r²SCAN gives Ru3PrB2 [P6/mmm] a ρ (I ∥ a) at room temperature of 42 micro-ohm cm and a ρc(300 K) of 25 micro-ohm cm.
r2SCAN+rVV10 gives VMn2S6 [C2/m] a square root of the a-axis mean-square displacement of Mn at 298 K of 0.097 Å, a u_rms(Mn) along b at 298 K of 0.074 Å, an rms displacement of Mn along c at 298 K of 0.092 Å, a square root of the a-axis mean-square displacement of V at 298 K of 0.112 Å, a u_rms(V) along b at 298 K of 0.099 Å and an rms displacement of V along c at 298 K of 0.131 Å.
r²SCAN gives CaCu2F11 [I4/mcm] (remark: has imaginary modes; without LO-TO splitting) a highest phonon wavenumber at q = 0 (without LO–TO splitting) of 677 cm⁻¹.
r²SCAN gives RbBrO3 [R3m] a Raman shift of the strongest line of 801 cm⁻¹, a percentage of the total Raman spectral area in the strongest line of 49, an absolute Raman scattering efficiency of the strongest line of 340 ×10⁻⁹ per cm per sr, a Raman efficiency (total) of 710 ×10⁻⁹ per cm per sr and a directionally averaged high-frequency permittivity of 2.73.
r2SCAN+rVV10 gives VSe3 [P21/m] a root-mean-square displacement of V along one axis at 298 K of 0.096 Å and a root-mean-square displacement of Se along one axis at 298 K of 0.111 Å.
HSE06 gives the tellurium 3d5/2 core state in ordered Hg0.25Cd0.75Te [P-43m] a BE relative to the VBM of 568.91 eV.
r²SCAN predicts that CdPdPr [P-62m] has a free-carrier plasma frequency of 3.4 eV, a root-mean-square Fermi velocity of 0.39 ×10⁶ m/s, a density of states at the Fermi level for both spins of 0.69 per eV per atom, a λep of 0.51, an electron–phonon transport coupling constant λtr of 0.50 and a phonon energy at which the cumulative transport electron-phonon coupling reaches half its total of 10 meV.
r2SCAN with spin–orbit coupling gives conduction electrons in CaFe2O4-type strontium yttrium oxide a Seebeck coefficient at 600 K and a carrier concentration of 1e+18 cm⁻³ of -565 μV/K, a Seebeck coefficient at 600 K and a carrier concentration of 1e+19 cm⁻³ of -368 μV/K, a Seebeck coefficient at 600 K and a carrier concentration of 1e+20 cm⁻³ of -182 μV/K and a Seebeck coefficient at 600 K and a carrier concentration of 1e+21 cm⁻³ of -47 μV/K.